We ran PBEsol on HSE06 geometries on the Re_{C} defect in C [Fd-3m] (charge +1, spin 1, about Td symmetry, nucleus: C with 4 C at 1.53 to 1.55 Å, 4.38 Å from the atom with the most spin, mean of 12 alike) and found that its isotropic ¹³C hyperfine coupling a is 0.54 MHz, its axial ¹³C hyperfine coupling b (A∥ = a + 2b) is 0.22 MHz and its net spin on the atom (in its Voronoi cell) is 0.000 electrons.

When a Ti_{Si}-C_{i} pair in 4H-SiC (4H polytype, charge +1, spin 1/2, on the quasi-cubic site of Si, about Cs symmetry, nucleus: C with 3 Si at 1.84 to 1.86 Å and 1 Ti at 2.02 Å, 2.89 Å from the atom with the most spin) is calculated with r²SCAN on HSE06 geometries (remark: this charge is never the stable one; in a test radical the isotropic part was over 25% off the all-electron value), the isotropic ¹³C hyperfine coupling a is 10.9 MHz and the axial ¹³C hyperfine coupling b (A∥ = a + 2b) is 5.81 MHz.